Computed values

Calculations on cubic diamond (carbon) (+2.4% (110) biaxial strain, out-of-plane dimension fixed) with r2SCAN yield a nearest-neighbor distance averaged over all atoms of 1.555 Å, a smallest first-neighbour distance of carbon of 1.555 Å and a longest center-to-vertex distance in the C coordination polyhedron of 1.580 Å.

Calculations on 2H-carborundum (#186) (sheared by +4.5% between the [1-100] and [0001] axes) with PET-OMAD-S (machine-learned potential) yield a ΔE vs. the undeformed cell of 10.02 meV per atom and a τ_shear of 6.826 GPa.

Calculations on AlZnTa2 (#139) (fixed Ta2AuAl cell) with HSE06 (remark: doubtful) yield a mean magnitude of the group velocity on the Fermi surface of 6.269 10⁵ m/s.

With SevenNet-l3i5+D3(BJ) (machine-learned potential), we obtain for PtZr2S3Se3 (#156) a heat of formation of -1.12 eV/atom.

Calculations on Cu2Mg2Ba3As4 (#164) with r2SCAN yield a volume of 25.9 Å³ per atom.

Calculations on CsRb3Te4 (Pm) with PET-OMAD-S (machine-learned potential) yield a B0 of 14 GPa.

With r2SCAN, we obtain for AlSc3GaN5 (R3m) (remark: doubtful) an average κL at room temperature of 6.516 W m⁻¹ K⁻¹, a c-axis lattice thermal conductivity at room temperature of 3.833 W m⁻¹ K⁻¹ and an isotopically pure lattice thermal conductivity κ_pure at room temperature, averaged over x, y and z of 6.526 W m⁻¹ K⁻¹.

Calculations on Mg6IrPd2 (P-3m1) with PET-OMAD-S (machine-learned potential) yield an arithmetic mean of the Voigt and Reuss shear moduli of 26.53 GPa, a modulus of elasticity (Hill average) of 70.73 GPa, an elastic tensor component C11 of 138.8 GPa, an elastic tensor component C12 of 61.37 GPa, an elastic tensor component C13 of 29.93 GPa and an elastic tensor component C33 of 122.4 GPa.

Calculations on ordered Hf0.5Ti0.25Zr0.25N (#10) with HSE06 yield a DOS within ~0.2 eV of EF of 0.320 states/eV per atom.

With LDA, we obtain for SnPbSe2 (#123) (biaxial ε∥ = +0.8%, (001) plane) a min. optical phonon freq. at Γ (imag. as negative) of -35.44 cm-1.

Calculations on B5N3PAs (Imm2) (+2.25% shear strain between [001] and [100]) with GFN1-xTB (tight binding) yield a ΔE vs. the undeformed cell of 3.059 meV per atom and a τ_shear of 5.189 GPa.

Calculations on AlPt6Ta (#123) with r2SCAN (remark: without LO-TO splitting) yield an ω_max(Γ) of 234 cm-1.

With HSE06, we obtain for HgBaAsH (#129) (biaxial ε∥ = -1%, (001) plane) (remark: doubtful: it relaxed to a cell whose proportions differ from the given one's by over 8%; without LO-TO splitting) an ω_max(Γ) of 774 cm-1.

With HSE06+D3, we obtain for gray elemental selenium (biaxial ε∥ = -0.75%, (10-10) plane) a calculated band gap Eg of 2.18 eV. In the lab, unstrained Se (gray, helical chains, P3121) shows a band gap of 1.84 eV.

Calculations on La4Se3SCl4 (#6) with HSE06 yield a volume of 24.9 Å³ per atom.

With PET-MAD-S 1.6 (machine-learned potential), we obtain for CdNaP (#216) a B0 of 48 GPa.

With HSE06, we obtain for VTi2 (#63) a min. optical phonon freq. at Γ (imag. as negative) of 83.48 cm-1.

Calculations on AlGa3SiO8 (Cm) with r2SCAN yield an electron band mass of 0.35 m0.

With HSE06, we obtain for CdSr4S5 (#139) a heat of formation of -1.96 eV/atom.

Calculations on K2GeBr4 (#12) (fixed K2SnBr4 cell) with r2SCAN yield a min. optical phonon freq. at Γ (imag. as negative) of -86.80 cm-1.

With r2SCAN+D3(BJ)-ATM, we obtain for Ca2NbN3 (C2/c) a min. optical phonon freq. at Γ (imag. as negative) of 47.91 cm-1, an average high-frequency dielectric constant of 6.123 and a polarization-averaged long-wavelength refractive index of 2.474.

With PBEsol, we obtain for CuAu-ordered Ga2AsSb (P-4m2) (remark: without LO-TO splitting) an ω_max(Γ) of 238 cm-1.

Calculations on InRuBa2O6 (#225) with B1WC (remark: not the ground state) yield a magnetic moment per atom of 0.30 μB per atom.

With HISS, we obtain for ordered Ta1.5Nb2.5Au (#38) (P = 8 GPa) a calculated band gap Eg of 0.00 eV.

With HSE06, we obtain for ordered In0.75Al0.25As (#160) (uniaxial strain ∥ [11-20]: +0.8%) a calculated minimum direct band gap of 0.764 eV, a ΔE vs. the undeformed cell of 0.467 meV per atom and a tension-positive uniaxial stress of 0.690 GPa.

Calculations on ordered CaSe0.25S0.5Te0.25 (#47) with HSE06 yield a min. optical phonon freq. at Γ (imag. as negative) of 72.99 cm-1.

With HISS, we obtain for In2AgAuPd (#156) a DOS within ~0.2 eV of EF of 0.318 states/eV per atom.

Calculations on LuRb3Br6 (#148) with PBEsol yield a min. optical phonon freq. at Γ (imag. as negative) of 35.71 cm-1, an average high-frequency dielectric constant of 2.799, a polarization-averaged long-wavelength refractive index of 1.673 and an optical birefringence (extraordinary minus ordinary) of 0.017.

Calculations on LaY (#164) with HSE06 yield a B0 of 31 GPa.

Calculations on AlPdMg5 (#123) with r2SCAN yield a calculated band gap Eg of 0.00 eV.

With r2SCAN+D3(BJ), we obtain for CdHg2Zn2Te5 (R3m) (on the lattice of MgHg2Zn2Te5) a calculated band gap Eg of 0.55 eV.

With r2SCAN, we obtain for RuVW4 (#123) a volume of 15.1 Å³ per atom.